Relaxed structures from a DFT study of interstitial O near the interface of amorphous SiO2 on amorphous InGaZnO4 (model 2)

They can include metastable forms and reference structures, such as a clean host or a free molecule. Learned potentials proposed many of the starting structures, and made any amorphous part.

A periodic cell (Ga20In20O151Si35Zn20), relaxed in HSE06:
246
Lattice="11 0 0 0 11 0 0 0 26.7144" pbc="T T T"
In 8.353 5.665 0.045
O 6.945 1.383 0.129
O 3.535 9.014 0.117
In 10.999 9.008 0.052
Zn 8.994 1.115 0.186
O 7.212 3.882 0.533
Zn 10.709 3.468 0.607
O 6.739 6.859 0.713
O 6.831 9.427 0.859
Zn 5.88 0.08 0.966
O 9.736 10.519 0.956
Ga 2.55 10.488 1.075
Zn 2.688 7.526 1.228
O 9.79 7.817 1.322
O 9.483 2.363 1.732
Zn 2.36 2.561 1.719
O 4.001 6.217 1.695
O 4.214 0.002 1.784
O 1.448 9.151 1.787
O 0.982 4.046 2.005
O 9.062 5.301 2.044
O 1.617 0.84 2.093
In 8.511 9.2 2.233
Zn 10.756 6.5 2.297
Zn 10.56 0.738 2.378
In 7.894 3.411 2.591
In 5.763 6.663 2.567
O 1.534 6.799 2.933
O 3.511 3.303 3.003
In 2.927 5.248 3.232
O 6.617 1.982 3.374
O 7.496 7.637 3.432
Ga 4.556 10.253 3.473
O 8.966 10.789 3.51
Ga 1.613 8.574 3.614
O 6.37 10.145 3.642
O 6.773 5.084 3.65
O 3.496 8.773 3.691
In 0.103 3.63 3.819
Ga 8.516 5.987 3.775
Zn 1.908 0.784 4.139
Zn 4.842 2.43 4.13
O 0.187 1.651 4.203
Ga 7.42 0.6 4.33
O 9.166 4.055 4.36
O 4.483 6.368 4.383
O 10.102 6.686 4.381
O 3.812 0.598 4.483
O 0.899 10.004 4.596
Zn 10.111 0.148 5.115
O 1.514 4.667 5.109
Zn 6.864 8.709 5.098
Ga 5.738 5.245 5.328
Ga 3.697 7.761 5.434
O 4.465 3.892 5.503
O 1.77 7.801 5.534
O 8.614 1.383 5.616
O 4.967 9.064 5.941
O 6.313 0.446 6.126
O 5.644 1.755 6.127
In 0.258 6.352 6.093
O 6.641 6.808 6.147
O 8.344 9.544 6.069
Ga 2.76 3.684 6.17
O 2.393 1.857 6.347
In 9.006 3.29 6.358
O 7.053 4.323 6.425
Ga 1.065 9.499 6.448
In 4.125 0.177 6.53
O 10.983 0.015 6.902
O 3.939 6.727 7.028
O 9.545 5.35 7.093
Zn 8.009 0.418 7.288
Ga 7.74 5.871 7.332
O 2.633 9.905 7.309
Ga 0.874 1.527 7.409
O 10.848 3.045 7.371
Zn 6.24 2.95 7.532
Zn 5.512 7.831 7.464
O 10.87 8.35 7.451
Ga 9.053 8.84 7.563
O 2.83 4.159 7.934
O 8.047 2.299 8.14
O 1.052 6.121 8.171
Ga 2.963 6.002 8.377
O 8.214 7.427 8.38
O 4.405 0.638 8.6
Zn 10.921 4.559 8.595
O 8.409 10.137 8.772
Zn 3.304 2.536 8.903
O 1.62 1.486 9.091
O 7.17 5.28 9.081
O 5.42 8.754 9.077
O 5.382 3.114 9.19
Ga 0.647 7.836 9.228
In 3.548 9.717 9.182
O 2.555 7.762 9.557
Ga 8.608 2.714 9.838
O 4.158 5.804 9.838
Ga 8.696 6.204 9.842
Ga 5.653 4.738 10.003
Zn 9.847 10.584 10.029
O 9.483 4.409 10.133
O 0.504 9.585 10.061
O 9.959 1.521 10.18
O 10.309 7.099 10.245
In 7.048 8.992 10.282
In 5.202 1.336 10.481
Ga 0.687 2.009 10.555
O 3.595 2.585 10.901
O 1.023 3.806 10.924
O 7.378 2.188 11.136
O 3.491 10.575 11.074
Ga 3.668 7.094 11.163
O 7.851 7.158 11.195
O 6.108 10.655 11.299
O 8.72 9.756 11.516
Ga 2.719 3.911 11.716
O 5.905 4.787 11.821
In 1.562 10.123 11.758
Zn 10.566 4.691 11.936
O 5.263 7.874 11.913
O 0.898 1.101 12.129
O 2.977 5.685 12.267
In 9.639 7.972 12.256
O 2.673 8.273 12.291
In 7.641 0.433 12.421
Zn 6.927 3.408 12.707
In 6.674 6.463 12.81
In 4.372 9.636 12.777
O 10.746 6.33 12.851
Zn 1.434 7.059 13.203
O 0.29 9.07 13.315
O 6.183 1.828 13.484
O 2.606 3.437 13.489
O 10.334 3.456 13.627
O 8.083 4.745 13.578
O 2.428 10.487 13.807
O 8.944 0.663 13.886
In 0.957 2.12 13.907
O 8.148 7.614 13.85
O 5.564 10.476 14.194
In 3.471 5.106 14.29
O 5.278 6.238 14.451
Si 1.125 9.86 14.495
Si 9.176 4.086 14.602
Si 5.608 0.987 14.754
O 0.157 0.07 15.012
O 2.171 6.524 15.087
O 4.167 1.56 15.234
Si 9.521 10.957 15.178
O 8.306 3.009 15.449
Si 8.164 8.098 15.392
O 9.004 9.46 15.408
Si 5.297 7.25 15.75
O 4.026 8.247 15.653
O 1.643 2.451 15.752
O 9.873 4.985 15.778
O 6.601 8.159 15.839
O 1.435 8.925 15.767
O 6.598 1.13 16.042
Si 3.171 2.421 16.144
Si 2.517 7.779 16.07
O 3.869 3.999 16.172
O 9.182 0.77 16.521
Si 7.978 1.836 16.501
O 8.836 7.18 16.514
O 5.085 6.231 16.989
Si 9.408 5.803 17.098
Si 4.654 4.746 17.442
O 2.532 7.501 17.642
O 3.191 1.95 17.675
O 5.932 3.897 17.837
O 8.272 5.024 17.939
O 7.949 2.39 18.014
O 10.571 6.165 18.159
O 0.777 0.771 18.41
Si 7.397 3.807 18.522
O 3.653 4.814 18.676
Si 2.045 1.758 18.789
Si 2.579 7.901 19.208
O 9.901 9.76 19.242
O 1.422 3.168 19.267
O 2.995 9.436 19.453
Si 10.879 0.04 19.558
Si 10.864 6.529 19.717
O 1.141 7.505 19.798
O 2.921 1.06 19.961
O 3.658 7.031 20.015
O 7.338 3.834 20.125
Si 3.798 5.442 20.169
O 9.936 1.117 20.335
O 9.698 7.415 20.424
O 0.125 5.123 20.495
Si 2.578 10.589 20.521
Si 9.309 8.979 20.581
O 0.981 10.507 20.631
Si 1.263 3.976 20.659
O 5.248 5.227 20.765
O 7.718 9.042 20.932
O 2.646 4.738 21.041
Si 6.487 4.419 21.372
Si 9.406 0.574 21.776
O 0.991 2.852 21.784
O 9.836 9.965 21.812
O 7.788 0.518 21.882
O 3.222 10.452 21.964
O 7.363 5.441 22.223
Si 7.269 9.989 22.201
O 5.877 3.215 22.251
O 5.68 9.851 22.297
O 10.045 1.5 22.924
Si 4.429 10.573 23.003
Si 0.465 2.245 23.175
O 8.826 7.367 23.341
O 4.891 1.068 23.375
O 9.626 4.956 23.392
Si 8.269 5.847 23.493
Si 5.311 2.597 23.608
O 7.874 9.696 23.684
O 1.382 1.194 24.014
O 3.953 3.326 24.164
O 0.473 3.456 24.225
O 0.936 5.979 24.281
Si 8.893 8.623 24.36
O 3.925 9.868 24.351
Si 10.776 4.867 24.494
O 6.453 2.786 24.75
O 3.218 7.319 24.776
O 10.326 9.119 24.827
O 7.542 5.595 24.88
Si 2.063 6.349 25.379
O 5.593 8.26 25.437
Si 4.016 8.615 25.352
Si 1.206 1.244 25.641
Si 3.458 3.494 25.69
O 8.182 8.128 25.757
O 2.772 4.938 25.886
O 10.216 4.874 26.034
O 10.785 1.796 26.175
O 2.369 2.35 26.23
O 1.548 10.786 26.236
Si 6.342 2.844 26.369
Si 6.765 8.197 26.512
O 1.325 7.117 26.588
O 4.742 3.135 26.651

A periodic cell (Ga20In20O151Si35Zn20, charge -2), relaxed in HSE06:
246
Lattice="11 0 0 0 11 0 0 0 26.7144" pbc="T T T"
In 8.127 5.5 0.012
O 3.445 8.989 0.037
O 7.306 1.416 0.147
In 10.996 9.074 0.119
Zn 9.166 1.235 0.165
Zn 10.879 3.659 0.606
O 4.996 1.812 0.698
O 7.077 3.813 0.67
O 6.656 6.847 0.731
Zn 6.004 0.174 0.936
O 6.868 9.427 0.916
O 9.909 10.65 1.022
Ga 2.678 10.508 1.076
Zn 2.627 7.558 1.196
Zn 3.325 2.306 1.49
O 9.857 7.916 1.458
O 3.91 6.255 1.732
O 1.495 9.265 1.801
O 4.354 10.594 1.848
O 9.762 2.538 1.878
O 8.93 5.33 2.018
O 1.944 0.996 2.079
O 0.843 4.56 2.075
Zn 10.885 0.827 2.251
Zn 10.757 6.423 2.275
In 8.539 9.248 2.291
In 7.929 3.357 2.562
In 5.697 6.59 2.595
O 1.509 6.945 2.98
O 3.442 3.313 3.113
In 2.744 5.248 3.159
O 6.66 2.022 3.503
O 7.423 7.617 3.454
Ga 1.642 8.662 3.611
Ga 4.613 10.181 3.569
O 8.928 10.794 3.568
In 0.012 3.566 3.662
O 6.724 5.049 3.683
Ga 8.461 5.978 3.753
O 3.51 8.745 3.872
O 6.391 10.151 3.913
O 0.276 1.623 4.136
Zn 4.868 2.437 4.096
Zn 2.061 0.918 4.152
Ga 7.422 0.621 4.443
O 9.14 4.022 4.382
O 10.035 6.661 4.405
O 3.942 0.626 4.534
O 4.403 6.23 4.46
O 0.972 10.044 4.631
Zn 10.193 0.163 5.044
O 1.502 4.627 5.101
Zn 6.884 8.623 5.151
Ga 5.728 5.149 5.343
Ga 3.674 7.684 5.496
O 1.741 7.776 5.649
O 8.671 1.304 5.679
O 4.586 3.652 5.69
In 0.255 6.292 6.042
Ga 2.756 3.634 6.128
O 4.998 8.99 6.055
O 6.616 6.717 6.194
O 8.246 9.534 6.189
O 2.378 1.822 6.321
O 6.169 0.962 6.351
In 9.009 3.232 6.369
O 7.058 4.225 6.439
In 4.316 0.049 6.547
Ga 1.094 9.48 6.472
O 10.991 10.98 6.903
O 9.551 5.308 7.122
O 3.932 6.675 7.096
Zn 7.868 0.362 7.285
Zn 6.141 2.7 7.285
Ga 7.735 5.782 7.343
O 2.671 9.92 7.323
Ga 0.887 1.484 7.4
O 10.834 2.986 7.416
Zn 5.527 7.738 7.535
O 10.862 8.359 7.522
Ga 9.054 8.824 7.614
O 2.775 4.099 7.912
O 8.048 2.269 8.155
O 1.035 6.098 8.214
Ga 2.924 5.918 8.388
O 8.214 7.383 8.394
O 4.393 0.604 8.647
Zn 10.901 4.535 8.563
O 8.371 10.107 8.841
Zn 3.307 2.482 8.87
O 5.396 3.067 9.04
O 1.612 1.449 9.107
O 7.159 5.26 9.104
O 5.396 8.699 9.135
Ga 0.629 7.804 9.242
In 3.53 9.693 9.199
O 2.538 7.749 9.614
Ga 8.597 2.698 9.817
Ga 8.683 6.183 9.846
Ga 5.623 4.655 9.936
O 4.105 5.722 9.862
Zn 9.831 10.574 10.048
O 0.466 9.55 10.11
O 9.475 4.389 10.16
O 9.928 1.504 10.267
O 10.302 7.065 10.29
In 7.055 8.985 10.28
In 5.287 1.35 10.413
Ga 0.672 1.977 10.557
O 3.684 2.608 10.872
O 1.034 3.759 10.969
O 7.349 2.16 11.127
O 3.459 10.529 11.1
Ga 3.636 7.068 11.161
O 7.841 7.145 11.205
O 6.092 10.636 11.322
O 8.713 9.738 11.566
Ga 2.748 3.876 11.701
O 5.897 4.742 11.776
In 1.546 10.078 11.782
Zn 10.561 4.675 11.918
O 5.229 7.827 11.94
O 0.907 1.07 12.139
O 2.953 5.653 12.282
In 9.629 7.941 12.26
O 2.657 8.236 12.343
In 7.644 0.414 12.425
Zn 6.901 3.382 12.693
In 6.646 6.422 12.778
In 4.376 9.62 12.766
O 10.72 6.289 12.889
Zn 1.417 7.01 13.201
O 0.258 9.042 13.342
O 6.192 1.807 13.517
O 2.647 3.379 13.482
O 8.059 4.699 13.594
O 10.332 3.43 13.652
O 2.399 10.466 13.845
O 8.921 0.656 13.92
In 0.968 2.101 13.894
O 8.117 7.569 13.855
O 5.544 10.45 14.218
In 3.463 5.066 14.284
O 5.271 6.186 14.457
Si 1.098 9.826 14.518
Si 9.166 4.059 14.613
Si 5.603 0.961 14.771
O 0.13 0.026 15.056
O 2.148 6.459 15.102
Si 9.495 10.931 15.2
O 4.16 1.526 15.258
Si 8.125 8.071 15.386
O 8.957 9.436 15.412
O 8.312 2.989 15.491
Si 5.276 7.207 15.744
O 3.997 8.193 15.651
O 1.635 2.434 15.75
O 9.854 4.978 15.786
O 6.563 8.137 15.835
O 1.409 8.87 15.78
O 6.581 1.114 16.071
Si 2.491 7.722 16.068
Si 3.159 2.391 16.155
O 3.867 3.963 16.186
Si 7.965 1.814 16.531
O 8.783 7.159 16.523
O 9.155 0.731 16.553
O 5.08 6.197 16.995
Si 9.383 5.794 17.103
Si 4.644 4.715 17.453
O 2.516 7.436 17.64
O 3.164 1.915 17.687
O 5.925 3.878 17.867
O 7.934 2.368 18.047
O 8.268 4.998 17.958
O 10.542 6.195 18.156
O 0.738 0.765 18.416
Si 7.39 3.79 18.557
O 3.632 4.782 18.678
Si 2.017 1.734 18.803
Si 2.584 7.856 19.197
O 1.408 3.155 19.264
O 9.832 9.782 19.263
O 2.991 9.399 19.405
Si 10.849 0.03 19.57
Si 10.84 6.532 19.72
O 1.154 7.457 19.809
O 2.879 1.013 19.974
O 3.686 7.003 19.996
O 7.336 3.841 20.156
Si 3.772 5.408 20.174
O 9.971 1.126 20.389
O 9.701 7.439 20.439
O 0.058 5.103 20.466
Si 2.554 10.522 20.503
Si 1.213 3.974 20.649
Si 9.293 8.997 20.626
O 0.96 10.417 20.582
O 5.184 5.105 20.798
O 2.572 4.773 21.023
O 7.709 9.065 20.983
Si 6.502 4.438 21.422
Si 9.443 0.588 21.838
O 0.955 2.856 21.767
O 9.851 9.972 21.848
O 7.827 0.546 21.92
O 3.176 10.312 21.942
O 7.324 5.606 22.135
Si 7.261 10.036 22.242
O 5.67 9.971 22.265
O 6.067 3.27 22.417
O 10.086 1.51 22.983
Si 4.382 10.654 22.951
O 4.653 1.218 23.103
Si 0.477 2.327 23.213
O 9.507 4.957 23.357
O 8.821 7.402 23.393
Si 8.19 5.904 23.471
Si 5.222 2.632 23.638
O 7.828 9.706 23.721
O 1.454 1.349 24.043
O 3.896 3.516 24.003
O 0.455 3.611 24.164
O 0.707 6.204 24.192
Si 8.852 8.651 24.431
O 4.015 10.006 24.363
Si 10.671 4.976 24.458
O 3.09 7.522 24.587
O 7.406 5.592 24.81
O 6.169 2.473 24.916
O 10.261 9.21 24.898
Si 1.909 6.586 25.215
Si 3.996 8.689 25.293
Si 3.485 3.856 25.545
O 5.556 8.278 25.467
Si 1.396 1.447 25.686
O 2.567 5.171 25.658
O 8.137 8.104 25.794
O 10.114 4.945 25.995
O 10.967 1.978 26.245
O 2.525 2.605 26.157
O 1.74 10.989 26.249
O 4.807 3.975 26.407
O 1.251 7.294 26.504
Si 6.083 2.728 26.572
Si 6.726 8.206 26.568

A periodic cell (Ga20In20O151Si35Zn20, charge -2), relaxed in HSE06:
246
Lattice="11 0 0 0 11 0 0 0 26.7144" pbc="T T T"
In 8.205 5.625 0.045
O 3.48 8.972 0.068
In 10.97 8.968 0.147
Zn 9.375 1.1 0.163
Zn 10.936 3.672 0.584
O 6.964 3.962 0.563
O 7.654 1.431 0.748
O 5.04 2.022 0.68
O 6.653 6.897 0.748
O 6.85 9.49 0.891
Zn 6.114 0.364 1.047
Ga 2.697 10.499 1.062
O 10.018 10.535 1.087
Zn 2.636 7.523 1.204
O 9.771 7.781 1.413
Zn 3.351 2.229 1.594
O 3.915 6.221 1.743
O 1.527 9.244 1.789
O 4.394 10.763 1.816
O 9.979 2.508 1.907
O 8.913 5.145 1.982
O 1.959 0.959 2.104
O 0.877 4.576 2.082
In 7.95 3.023 2.227
Zn 10.925 0.736 2.349
In 8.499 9.182 2.305
Zn 10.752 6.399 2.355
In 5.707 6.555 2.614
O 1.526 6.955 2.981
O 3.47 3.296 3.166
In 2.745 5.232 3.187
O 6.678 1.983 3.508
O 7.454 7.542 3.453
Ga 4.642 10.205 3.523
In 10.991 3.527 3.626
Ga 1.684 8.669 3.607
O 8.97 10.743 3.564
O 6.667 5.006 3.7
Ga 8.446 5.739 3.737
O 3.553 8.759 3.835
O 6.42 10.112 3.886
Zn 4.923 2.447 4.148
Zn 2.09 0.926 4.227
O 0.304 1.605 4.202
O 10.03 6.529 4.342
Ga 7.458 0.58 4.429
O 9.123 3.936 4.37
O 3.978 0.615 4.543
O 4.382 6.221 4.479
O 0.997 10.033 4.637
Zn 10.207 0.132 5.072
O 1.522 4.618 5.105
Zn 6.906 8.559 5.133
Ga 5.729 5.142 5.355
Ga 3.688 7.681 5.496
O 1.753 7.765 5.633
O 8.679 1.253 5.69
O 4.601 3.643 5.734
In 0.264 6.262 6.006
O 5.017 8.969 6.049
Ga 2.764 3.624 6.138
O 6.611 6.698 6.217
O 8.252 9.495 6.178
O 2.39 1.808 6.328
In 9.01 3.2 6.349
O 6.177 0.949 6.367
O 7.075 4.211 6.45
Ga 1.111 9.458 6.479
In 4.345 0.013 6.551
O 0.012 10.955 6.921
O 9.568 5.302 7.103
O 3.926 6.68 7.111
Zn 7.864 0.339 7.292
Zn 6.147 2.693 7.295
Ga 7.749 5.762 7.348
O 2.692 9.893 7.324
Ga 0.893 1.474 7.405
O 10.829 2.966 7.417
Zn 5.53 7.726 7.545
O 10.873 8.339 7.517
Ga 9.064 8.802 7.609
O 2.772 4.083 7.925
O 8.056 2.252 8.156
O 1.044 6.089 8.22
Ga 2.928 5.901 8.394
O 8.23 7.363 8.4
Zn 10.902 4.529 8.54
O 4.397 0.591 8.656
O 8.382 10.088 8.835
Zn 3.316 2.465 8.876
O 1.616 1.439 9.114
O 5.402 3.057 9.051
O 7.171 5.245 9.115
O 5.407 8.696 9.14
Ga 0.637 7.787 9.243
In 3.535 9.682 9.209
O 2.545 7.742 9.632
Ga 8.609 2.691 9.813
Ga 5.631 4.646 9.944
O 4.109 5.709 9.872
Ga 8.693 6.173 9.855
Zn 9.846 10.564 10.035
O 0.479 9.539 10.11
O 9.49 4.38 10.159
O 9.934 1.493 10.274
O 10.312 7.057 10.301
In 7.067 8.98 10.281
In 5.296 1.34 10.418
Ga 0.678 1.967 10.565
O 3.69 2.593 10.882
O 1.044 3.743 10.992
O 7.363 2.159 11.13
O 3.466 10.518 11.112
Ga 3.637 7.059 11.169
O 7.848 7.139 11.211
O 6.106 10.63 11.327
O 8.727 9.734 11.562
Ga 2.761 3.865 11.71
O 5.903 4.736 11.786
In 1.551 10.067 11.79
Zn 10.573 4.673 11.919
O 5.231 7.818 11.946
O 0.91 1.058 12.147
O 2.955 5.645 12.291
In 9.636 7.935 12.264
In 7.666 0.413 12.417
O 2.662 8.227 12.361
Zn 6.912 3.376 12.697
In 6.651 6.418 12.783
In 4.383 9.612 12.774
O 10.722 6.281 12.902
Zn 1.418 7.004 13.213
O 0.26 9.037 13.352
O 6.209 1.798 13.52
O 2.662 3.372 13.494
O 8.064 4.692 13.609
O 10.337 3.421 13.663
O 8.914 0.641 13.939
In 0.978 2.096 13.898
O 8.118 7.571 13.86
O 2.399 10.462 13.857
O 5.548 10.442 14.228
In 3.468 5.067 14.291
O 5.274 6.188 14.464
Si 1.099 9.822 14.527
Si 9.174 4.053 14.623
Si 5.615 0.955 14.772
O 0.13 0.021 15.069
O 2.152 6.452 15.123
O 4.17 1.525 15.25
Si 9.497 10.921 15.217
Si 8.122 8.068 15.392
O 8.969 9.424 15.437
O 8.323 2.989 15.513
Si 5.276 7.212 15.748
O 3.995 8.195 15.659
O 1.646 2.433 15.755
O 9.866 4.975 15.794
O 6.559 8.148 15.837
O 1.406 8.864 15.791
O 6.584 1.113 16.08
Si 3.173 2.387 16.15
Si 2.492 7.721 16.081
O 3.887 3.958 16.19
Si 7.967 1.809 16.545
O 8.754 7.137 16.529
O 9.155 0.724 16.571
O 5.084 6.202 17.001
Si 9.392 5.791 17.108
Si 4.656 4.717 17.456
O 3.18 1.9 17.68
O 2.525 7.45 17.658
O 5.942 3.897 17.887
O 8.307 4.982 17.991
O 7.928 2.359 18.066
O 10.554 6.227 18.146
O 0.744 0.755 18.41
Si 7.404 3.788 18.578
O 3.636 4.779 18.675
Si 2.021 1.731 18.785
O 1.406 3.159 19.222
Si 2.594 7.856 19.218
O 9.841 9.777 19.266
O 3.004 9.397 19.446
Si 10.853 0.029 19.568
Si 10.843 6.54 19.716
O 1.164 7.454 19.829
O 2.877 1.024 19.97
O 3.696 6.992 20.009
O 7.341 3.847 20.181
Si 3.763 5.394 20.174
O 9.964 1.126 20.375
O 0.041 5.097 20.44
O 9.704 7.441 20.446
Si 2.555 10.54 20.517
Si 1.197 3.968 20.61
Si 9.294 8.999 20.628
O 0.961 10.428 20.592
O 5.156 5.054 20.825
O 2.547 4.768 21.008
O 7.709 9.066 20.984
Si 6.499 4.44 21.441
O 0.936 2.833 21.71
Si 9.434 0.597 21.826
O 9.845 9.982 21.849
O 7.817 0.553 21.908
O 3.176 10.365 21.963
O 7.276 5.635 22.159
Si 7.259 10.041 22.238
O 5.667 9.969 22.268
O 6.106 3.273 22.466
O 10.071 1.528 22.97
Si 4.392 10.659 22.972
O 4.712 1.212 23.168
Si 0.468 2.343 23.172
O 9.464 4.955 23.343
O 8.8 7.418 23.397
Si 8.164 5.922 23.486
Si 5.216 2.655 23.657
O 7.827 9.732 23.722
O 3.861 3.528 23.944
O 1.462 1.366 23.986
O 0.474 3.662 24.08
O 0.6 6.309 24.129
Si 10.655 5.002 24.416
Si 8.841 8.666 24.436
O 4.014 10.014 24.379
O 3.054 7.558 24.572
O 7.419 5.616 24.848
O 10.248 9.217 24.917
O 6.099 2.578 25.012
Si 1.823 6.657 25.141
Si 3.993 8.693 25.303
Si 3.312 3.909 25.428
O 5.548 8.263 25.447
O 2.368 5.18 25.509
Si 1.418 1.436 25.63
O 8.116 8.128 25.795
O 10.146 4.944 25.968
O 2.503 2.63 26.099
O 1.826 0.016 26.212
O 10.98 1.97 26.155
O 4.592 4.252 26.319
Si 5.79 3.154 26.527
O 1.246 7.306 26.489
Si 6.701 8.249 26.575

A periodic cell (Ga20In20O151Si35Zn20, charge -1, net moment 1 μB), relaxed in HSE06:
246
Lattice="11 0 0 0 11 0 0 0 26.7144" pbc="T T T"
In 8.18 5.499 0.017
O 7.209 1.3 0.13
O 3.497 9.02 0.092
In 10.979 9.042 0.129
Zn 9.137 1.195 0.206
O 4.904 1.92 0.568
Zn 10.842 3.596 0.641
O 7.14 3.75 0.613
O 6.666 6.797 0.728
Zn 5.976 0.097 0.939
O 6.832 9.368 0.947
O 9.858 10.598 1.031
Ga 2.627 10.51 1.081
Zn 2.645 7.559 1.219
Zn 3.178 2.295 1.539
O 9.85 7.874 1.466
O 3.935 6.241 1.712
O 9.666 2.462 1.816
O 1.484 9.248 1.809
O 4.332 10.803 1.837
O 8.929 5.305 2.025
O 1.866 0.967 2.096
O 0.831 4.506 2.092
Zn 10.755 0.788 2.346
Zn 10.779 6.393 2.275
In 8.542 9.221 2.31
In 7.939 3.376 2.602
In 5.71 6.596 2.602
O 1.532 6.93 2.961
O 3.468 3.321 3.092
In 2.773 5.252 3.161
O 6.639 2.005 3.449
O 7.439 7.616 3.46
Ga 4.611 10.217 3.548
Ga 1.644 8.646 3.625
O 8.947 10.806 3.559
O 6.737 5.049 3.682
In 0.068 3.602 3.764
Ga 8.479 5.98 3.763
O 3.534 8.757 3.796
O 6.398 10.162 3.854
Zn 4.865 2.431 4.114
Zn 2.017 0.889 4.195
O 0.238 1.634 4.157
Ga 7.414 0.633 4.436
O 9.152 4.019 4.385
O 4.417 6.242 4.44
O 10.068 6.644 4.395
O 3.925 0.63 4.531
O 0.972 10.054 4.624
Zn 10.163 0.154 5.092
O 1.526 4.645 5.103
Zn 6.883 8.639 5.146
Ga 5.733 5.156 5.347
Ga 3.692 7.7 5.47
O 1.76 7.798 5.598
O 8.655 1.321 5.671
O 4.583 3.664 5.673
O 5.007 9.003 6.015
Ga 2.764 3.643 6.145
In 0.252 6.331 6.077
O 6.618 6.724 6.182
O 8.268 9.548 6.157
O 6.171 0.971 6.316
O 2.365 1.832 6.296
In 9.008 3.242 6.386
O 7.056 4.229 6.434
Ga 1.103 9.495 6.47
In 4.319 0.06 6.55
O 0 10.989 6.91
O 9.549 5.314 7.114
O 3.931 6.687 7.067
Zn 7.864 0.375 7.29
Zn 6.15 2.703 7.293
Ga 7.734 5.792 7.342
O 2.685 9.916 7.31
Ga 0.891 1.5 7.408
O 10.849 3.007 7.399
Zn 5.524 7.746 7.522
O 10.866 8.353 7.482
Ga 9.052 8.833 7.602
O 2.788 4.119 7.918
O 8.049 2.274 8.152
O 1.037 6.106 8.189
Ga 2.933 5.948 8.385
O 8.216 7.391 8.378
O 4.4 0.616 8.635
Zn 10.906 4.541 8.579
O 8.372 10.114 8.821
Zn 3.317 2.506 8.887
O 5.399 3.076 9.036
O 1.627 1.467 9.102
O 7.167 5.265 9.095
O 5.404 8.724 9.105
Ga 0.633 7.817 9.235
In 3.534 9.703 9.199
O 2.542 7.745 9.586
Ga 8.599 2.701 9.822
O 4.128 5.747 9.845
Ga 8.687 6.191 9.842
Ga 5.632 4.663 9.936
Zn 9.826 10.578 10.046
O 0.477 9.566 10.079
O 9.941 1.51 10.236
O 9.481 4.394 10.151
O 10.303 7.079 10.269
In 7.046 8.986 10.286
In 5.29 1.357 10.418
Ga 0.678 1.983 10.556
O 3.694 2.622 10.875
O 1.038 3.769 10.952
O 7.353 2.162 11.124
O 3.459 10.539 11.093
Ga 3.649 7.068 11.161
O 7.844 7.15 11.198
O 6.09 10.642 11.311
O 8.711 9.743 11.553
Ga 2.744 3.879 11.709
O 5.909 4.75 11.769
In 1.543 10.085 11.771
Zn 10.564 4.672 11.925
O 5.241 7.843 11.924
O 0.909 1.078 12.134
O 2.968 5.655 12.278
In 9.629 7.947 12.26
O 2.659 8.238 12.318
In 7.628 0.409 12.438
Zn 6.908 3.389 12.694
In 6.652 6.428 12.78
In 4.367 9.625 12.769
O 10.729 6.298 12.871
Zn 1.424 7.016 13.197
O 0.266 9.05 13.326
O 6.188 1.819 13.512
O 2.633 3.388 13.485
O 10.334 3.439 13.646
O 8.066 4.71 13.586
O 8.123 7.578 13.849
O 2.411 10.461 13.831
O 8.931 0.664 13.906
In 0.961 2.102 13.901
O 5.562 10.46 14.199
In 3.463 5.069 14.291
O 5.271 6.195 14.447
Si 1.105 9.831 14.506
Si 9.169 4.068 14.61
Si 5.606 0.968 14.768
O 0.139 0.036 15.036
O 2.152 6.471 15.098
Si 9.502 10.94 15.189
O 4.161 1.523 15.257
Si 8.132 8.08 15.382
O 8.963 9.446 15.4
O 8.312 2.996 15.479
O 4.002 8.204 15.642
Si 5.279 7.215 15.737
O 1.638 2.429 15.754
O 9.857 4.985 15.783
O 6.569 8.141 15.829
O 1.411 8.879 15.77
O 6.59 1.117 16.063
Si 2.496 7.735 16.065
Si 3.162 2.388 16.158
O 3.867 3.963 16.184
O 9.167 0.743 16.541
Si 7.972 1.82 16.522
O 8.796 7.171 16.518
O 5.078 6.202 16.985
Si 9.386 5.802 17.1
Si 4.646 4.72 17.448
O 2.521 7.461 17.639
O 3.171 1.916 17.691
O 5.925 3.881 17.863
O 8.264 5.01 17.949
O 7.941 2.376 18.037
O 10.541 6.194 18.161
O 0.745 0.769 18.429
Si 7.392 3.796 18.544
O 3.637 4.794 18.676
Si 2.024 1.739 18.808
Si 2.579 7.875 19.199
O 1.414 3.163 19.264
O 9.845 9.783 19.274
O 2.986 9.416 19.426
Si 10.852 0.038 19.581
Si 10.843 6.539 19.721
O 1.148 7.477 19.804
O 2.885 1.028 19.987
O 3.675 7.016 20
O 7.338 3.844 20.147
Si 3.777 5.424 20.168
O 9.955 1.128 20.391
O 9.701 7.438 20.45
O 0.076 5.116 20.475
Si 2.554 10.541 20.52
Si 1.227 3.982 20.647
Si 9.296 8.997 20.629
O 0.959 10.445 20.612
O 5.2 5.146 20.788
O 2.593 4.767 21.029
O 7.711 9.061 20.99
Si 6.502 4.447 21.401
Si 9.431 0.591 21.839
O 0.963 2.862 21.768
O 7.815 0.541 21.944
O 9.843 9.976 21.859
O 3.179 10.338 21.964
O 7.339 5.579 22.154
O 5.672 9.95 22.29
Si 7.264 10.023 22.251
O 6.025 3.276 22.384
O 10.072 1.526 22.98
Si 4.39 10.639 22.973
O 4.691 1.197 23.172
Si 0.474 2.321 23.2
O 9.523 4.931 23.386
O 8.832 7.377 23.413
Si 8.204 5.878 23.485
Si 5.241 2.635 23.628
O 7.83 9.686 23.733
O 1.433 1.317 24.033
O 3.911 3.488 24.056
O 0.491 3.593 24.177
O 0.73 6.18 24.222
Si 8.857 8.634 24.437
O 4.016 9.998 24.391
Si 10.694 4.949 24.477
O 3.097 7.515 24.643
O 7.42 5.571 24.83
O 6.239 2.556 24.886
O 10.266 9.188 24.909
Si 1.92 6.569 25.25
Si 4.004 8.689 25.329
O 5.558 8.249 25.479
Si 3.41 3.782 25.564
Si 1.323 1.393 25.668
O 2.595 5.15 25.696
O 8.144 8.094 25.811
O 10.145 4.915 26.018
O 10.899 1.934 26.213
O 2.452 2.559 26.177
O 1.69 10.947 26.245
Si 6.2 2.668 26.525
O 4.73 3.845 26.522
O 1.266 7.275 26.538
Si 6.728 8.161 26.573
